HSE06 predicts that a near-interface V_As in a pseudomorphic Al0.25Ga0.75As/GaAs(001) heterostructure (Al0.25Ga0.75As side of interface 1, d = 2.1 Å, NN = 1 Al + 3 Ga) (remark: one site in one model; a metastable level; not converged with the cell's size; this method missed its lab check) has a vertical transition level relative to the valence band maximum of GaAs, q = -1 → -2 of 1.62 eV, a reorganization energy in the final charge state, q = -1 → -2 of 0.47 eV, a vertical transition level relative to the valence band maximum of GaAs, q = -2 → -1 of 0.72 eV, a reorganization energy in the final charge state, q = -2 → -1 of 0.43 eV and a mass-weighted distortion ΔQ (-1/-2) of 6.0 amu^½ Å.

HSE06 gives a Ga vacancy near the interface of Al2O3 on Ga-terminated GaAs(001) (0.1 Å into the GaAs from interface 1, the upper cation-terminated (001) face of GaAs against Al2O3, at a site bonded to 2 As + 3 O) (remark: one site in one model; a metastable level; includes a wider rearrangement of the stack; not converged with the cell's size; this method missed its lab check; includes rebonding) a vertical transition level relative to the valence band maximum of GaAs, q = -1 → -2 of 1.63 eV, a reorganization energy in the final charge state, q = -1 → -2 of 0.76 eV, a vertical transition level relative to the valence band maximum of GaAs, q = -2 → -1 of -0.11 eV, a reorganization energy in the final charge state, q = -2 → -1 of 0.98 eV and a mass-weighted distortion ΔQ (-1/-2) of 25.9 amu^½ Å.

HSE06 gives phosphorus vacancy in the vicinity of the interface between a pseudomorphic In0.5Ga0.5P layer and GaAs(001) (In0.5Ga0.5P side of interface 1, d = 3.5 Å, NN = 2 Ga + 2 In) (remark: one site in one model; one charge is only metastable; includes a wider rearrangement of the stack; not converged with the cell's size; this method missed its lab check) a vertical transition level relative to the valence band maximum of GaAs, q = -2 → -3 of 1.53 eV, a reorganization energy in the final charge state, q = -2 → -3 of 0.21 eV, a vertical transition level relative to the valence band maximum of GaAs, q = -3 → -2 of 1.08 eV, a reorganization energy in the final charge state, q = -3 → -2 of 0.24 eV and a mass-weighted distortion ΔQ (-2/-3) of 4.8 amu^½ Å.

HSE06 gives a near-interface arsenic vacancy in the HfO2/Ga-terminated GaAs(001) stack (7.6 Å deep in GaAs, measured from interface 1 (upper cation-terminated (001) face of GaAs against HfO2), 4 Ga neighbours) (remark: one site in one model; a metastable level; the defect moves or rebonds away from this site; includes a wider rearrangement of the stack; this method missed its lab check; includes rebonding) a vertical transition level relative to the valence band maximum of GaAs, q = -2 → -3 of 1.51 eV, a reorganization energy in the final charge state, q = -2 → -3 of 0.62 eV, a vertical transition level relative to the valence band maximum of GaAs, q = -3 → -2 of 0.60 eV, a reorganization energy in the final charge state, q = -3 → -2 of 0.28 eV and a mass-weighted distortion ΔQ (-2/-3) of 27.8 amu^½ Å.